First-principles data

Crystal	System	Method	Remark	Fragmentation energy at 0 K [eV]
gas-phase elimination of the SiH⁻ anion from Si2H3⁻ to leave SiH2	parent molecule: disilenyl radical	ωB97M-V//ωB97X-D3(BJ)	not checked against measurements	3.29